DFT results

- chalcopyrite BeCN2(1 0 2) surface: r2SCAN surface energy 2.03 J/m2
- Ru2Sc2Tm3(3 1 1) surface [C2/c]: r2SCAN surface energy 1.29 J/m2